ZnO, Mg_Zn–V_Zn, charge +1, spin 3/2, about Cs symmetry, nucleus: Zn with 4 O at 1.94 to 2.00 Å, 2.0 Å from the atom with the most spin, mean of 2 alike, the lower in isotropic coupling's size of 2 such / PBEsol on HSE06 geometries / quadrupole coupling eQVzz/h of ⁶⁷Zn 10.7 MHz / net spin on the atom (in its Voronoi cell) 0.018 electrons